First-principles data

Crystal	Space group	System	Theory	Remark	Core-level Si 2p binding-energy shift (relative to the perfect crystal) [eV]
diamond cubic Si	Fd-3m	Ge on Si's site next to In on Si's site, charge -1, atom: Si with 3 Si at 2.33 Å and 1 In at 2.51 Å, 2.5 Å from the defect	HSE06 ΔSCF on r²SCAN geometries	such values missed their lab check; one k-point can split like atoms by about 0.3 eV; the frozen core may make Si's shifts 10 to 20% too large	-0.85